Crystal & Case & Functional & Remark & Log10 of the net rate per site in s⁻¹, ignoring competing reactions (150 °C) & Log10 of the net rate per site in s⁻¹, ignoring competing reactions (250 °C) & Log10 of the net rate per site in s⁻¹, ignoring competing reactions (350 °C) & Log10 of the net rate per site in s⁻¹, ignoring competing reactions (450 °C) \\
\hline
native copper oxide modeled as Cu₂O(100) with 5.6 bridging OH nm⁻² & reaction OH* + EtOH → OEt* + H2O (EtOH = ethanol), 1.43 nm² cell, gas at 10 Pa & transition-state theory on optB88-vdW//r²SCAN+rVV10 & r2SCAN+rVV10 missed its lab check on sticking probabilities; a lower path may exist & -0.5 & -0.5 & -0.4 & -0.3 \\